Calculated properties

Crystal  Space group  Case  Method  Dissociative adsorption barrier of gas-phase N2 (RPBE) [eV]  RPBE molecular adsorption energy of N2 [eV]  Final-state energy E_FS for N2 dissociation (adjacent fragments, RPBE) [eV]
orthorhombic NiSi2Tb  Cmcm, #63  (131) facet  RPBE  1.67  -0.40  -1.13